First-principles data

According to RPBE//r2SCAN+rVV10, the etch step *HfBr2 + HBr(g) → *HfBr2-Br + H (on 1 O) (HBr splitting its H-Br bond; once the site has reacted with 2 HBr) on bare monoclinic HfO2(001) (1.06 nm² cell) (remark: not checked against measurements; the surface is metastable, as it has a lower form) has an adsorption energy E_ads prior to reaction, with negative values for exothermic adsorption of 0.11 eV.
At the r2SCAN level, an O atom (bonded to 2 In, 1 Ga and 1 Zn at 1.87 to 2.37 Å) in amorphous InGaZnO4 (defect-free, quenched sample 4) (remark: such values missed their lab check; a learned potential made the glass) shows an oxygen-17 quadrupolar coupling C_Q of 2.51 MHz and an electric-field-gradient (EFG) asymmetry η of 0.74.
According to PBEsol + Boltzmann transport with a constant mean free path, Pt₃Tl₂ (P6₃/mmc, No. 194) (r2SCAN structure) (remark: not checked against measurements) has a relative resistivity change in a transverse magnetic field (orbital effect, averaged over three axes, B times mean free path of 100 T nm) of 2.6 %, a relative resistivity change in a transverse magnetic field (orbital effect, averaged over three axes, B times mean free path of 1000 T nm) of 87 %, a longitudinal orbital MR ratio [ρ(B) − ρ(0)]/ρ(0) at Bℓ = 100 T nm, three-axis mean of 0.68 % and a longitudinal orbital MR ratio [ρ(B) − ρ(0)]/ρ(0) at Bℓ = 1000 T nm, three-axis mean of 12 %.
At the HSE06-D3(BJ)//r2SCAN+rVV10 level, the etch step (*O)2Si(OH)2 + H2O(g) + NH3(g) → (*O)Si(OH)3 + *OH + NH3(g) (H2O breaking the Si-O back bond, with NH3 as the proton's relay; once the site has reacted with 1 H2O) on amorphous SiO₂ with a surface OH density of 4.1 nm⁻² (at the Si that starts bonded to O at 1.61, O at 1.63, O at 1.63 and O at 1.63 Å, whose 1.63 Å bond breaks, 1.45 nm² cell) (remark: not checked against measurements; one patch of a glass that a learned potential made; one site of one small amorphous model; the surface is metastable, as it has a lower form) shows a simultaneous adsorption energy of both reactant molecules (below zero when bound) of -1.59 eV, an E_rxn (non-interacting products minus non-interacting reactants) of -0.16 eV, a reaction energy E_rxn (separated reactants to separated products, best of the sites sampled) of -0.33 eV, a reaction energy ΔEr (free reactants to adsorbed products, desorption excluded) of -0.71 eV and a desorption energy of the gas-phase product of 0.55 eV.
According to r2SCAN+rVV10, iPrOH adsorbed on W(110), with half a layer of O in threefold hollows (2×1) (coverage 0.88 per nm², intact) has a deformation energy of the surface of 0.25 eV, an adsorbate strain energy (distortion/interaction analysis) of 0.09 eV, an interaction energy of the strained adsorbate and surface in the distortion/interaction analysis of -1.45 eV and a nonlocal dispersion contribution to the adsorption energy of -0.39 eV.
According to DD-r2SCAN, Nb on C's site in C (Fd-3m) (in its lowest form at each charge) has a defect relaxation volume for q = 0 of 15.3 Å^3, a lowest (most negative or least positive) strain derivative of the formation energy among defect orientations, (001) biaxial tension, q = 0 of -838 meV/%, a maximum dE_f/dε over defect orientations for biaxial tensile strain in the (001) plane, charge state 0 of -717 meV/%, a rate of change of the formation energy with uniaxial-stress tensile strain along [110], q = 0, lowest value over orientations of -415 meV/% and a strain derivative of the defect formation energy for uniaxial stress along [110] (tensile strain positive), charge state 0, maximum over defect orientations of -355 meV/%.
At the scalar-relativistic r2SCAN level, a free pair of neutral technetium and silver atoms (lowest electronic state found, relative to the separate atoms) (remark: not checked against measurements; r2SCAN's free Tc atom has a configuration that isn't the lowest in CCSD(T)) shows a V(r = 1.8 Å) of 5.672 eV, a V(r = 2 Å) of 1.336 eV, a V(r = 2.2 Å) of -0.555 eV and a V(r = 2.4 Å) of -1.252 eV.
At the HISS level, Tc on Ga's site in zinc-blende GaP (F-43m) (net spin 0 μB at charge 0 and 1 μB at charge -1) (remark: such barriers missed their lab check, and real ones can be far lower) shows an electron capture barrier from Marcus theory (initial charge state 0) of 0.26 eV.
According to r2SCAN ΔSCF on r2SCAN+rVV10 geometries, a C atom (bonded to H and 2 C, and to Si of the surface; one of 2 alike) of intact adsorbed CpH on clean CoSi₂(111) with the surface stacking sequence Si/Co/Si (coverage 0.91 per nm²) (remark: its lab check passed, but had no case like this) has a C 1s core-electron binding energy (CEBE) from EF on a scale anchored to one measured line of 283.74 eV.
According to HSE06, the F dopant at the O site of amorphous In-Zn-O with cation ratio In:Zn = 1:3 (at an O site originally bonded to Zn at 1.92 Å, Zn at 1.96 Å, Zn at 1.99 Å, Zn at 2.02 Å, Fermi level at the conduction band minimum, against ½F2 and ½O2) (remark: a learned potential made the glass; not checked against measurements; one site in one model; includes a lasting rearrangement of the glass) has an E_form, charge state +1 of -1.63 eV and an E_form, charge state -1 of 1.09 eV.
According to HSE06 on r2SCAN+rVV10 geometries, Y-doped tetragonal (P42/nmc) ZrO₂ with Y on 18.8% of cation sites and compensating vacancies on 4.69% of O sites (stress-free, one quasi-random Zr26Y6O61 cell) (remark: not checked against measurements; nearer to cubic than to tetragonal) has a calculated Eg (counting any defect levels) of 5.45 eV.
According to RPBE//rev-vdW-DF2, Ti(N(CH₃)₂)Cl₂/TiN(100) (N/Ti-terminated) (remark: the same calculation in rev-vdW-DF2 missed its lab check) has a ΔE_form, energy zero set by solid Ti and CH₄, NH₃, HCl and H₂ gases of -1.28 eV.
According to r2SCAN, an In atom (bonded to 6 O at 2.14 to 2.32 Å) in amorphous ternary oxide containing indium and zinc in a mole ratio of 1 to 1 (defect-free, quenched sample 4) (remark: such values missed their lab check, which had only other elements; a learned potential made the glass) has a ¹¹⁵In NQCC (C_Q) of -100 MHz and an electric-field-gradient (EFG) asymmetry η of 0.78.
According to r2SCAN+rVV10//rev-vdW-DF2, the elementary step SiCl₃CH₂CHCH₂* → CH₂CHCH₂* + SiCl₃* on Si-terminated RhSi(011) in the MnP structure (b < a < c setting) (remark: not checked against measurements) has a reaction energy with each species adsorbed separately of -0.82 eV.
At the HSE06 (partly with r2SCAN force constants) + T-matrix and Boltzmann transport level, B_C in 3C-SiC (charge -1, no free-carrier scattering, 1e20 defects/cm³) (remark: the same calculation in r2SCAN missed its lab check on dopants that give free carriers; the defect's scattering is probably a little low; the change in the bonds probably reaches beyond the atoms calculated) shows a reduction in lattice thermal conductivity at room temperature of 11 % and an added lattice thermal resistivity Δ(1/κL) at room temperature of 0.23 m K/kW.
At the RPBE ΔSCF on r2SCAN+rVV10 geometries level, a Ru atom (in C5H5Ru; bonded to 5 C, and to O and 3 Ir of the surface) of the adsorbed product of the step RuCp2 → Ru(C5H5)* + C5H5* on Ir(111)-(2×2) with 0.25 ML of O in fcc sites (coverage 0.98 per nm²) (remark: not checked against measurements; the product may have lower forms; less sure for a transition metal in a compound) shows a core-level Ru 3d5/2 binding-energy shift (relative to Ru bonded to 10 C in gaseous RuCp2, after adding the adsorbate-free surface's work function) of -0.28 eV.